DFT results

crystal	symmetry	theory	result
LaNi2Al9	P6/mmm, #191	r²SCAN	shortest Ni–Al bond length 2.26 Å; shortest La–Al bond length 3.47 Å
YScZn2Sn2	P6_3/mmc, #194	r²SCAN	shortest Zn–Sn bond length 2.67 Å; shortest Y–Zn bond length 2.93 Å; shortest Sc–Sn bond length 3.04 Å
PuPt4Au	F-43m	r²SCAN	shortest Pt–Pt bond length 2.66 Å; shortest Pt–Au bond length 3.13 Å; shortest Pu–Pt bond length 3.13 Å
YSc2IO8	Cmmm	r²SCAN	shortest I–O bond length 1.88 Å; shortest Sc–O bond length 2.01 Å; shortest Y–O bond length 2.16 Å
HfZrIrPd	F-43m, #216	r²SCAN	shortest Hf–Ir bond length 2.86 Å; shortest Hf–Pd bond length 2.86 Å; shortest Zr–Ir bond length 2.86 Å
La2Ni6AlSi	C2/m	r²SCAN	shortest Ni–Si bond length 2.29 Å; shortest Ni–Ni bond length 2.37 Å; shortest Ni–Al bond length 2.39 Å; shortest La–Ni bond length 2.97 Å
C16H11N3O2	P-1, #2	r²SCAN+rVV10	shortest C–H bond length 1.08 Å; shortest C–O bond length 1.21 Å; shortest N–N bond length 1.26 Å; shortest C–C bond length 1.33 Å; shortest C–N bond length 1.40 Å
CaVF7	P2_1/m, #11	r²SCAN	shortest V–F bond length 1.73 Å; shortest Ca–F bond length 2.31 Å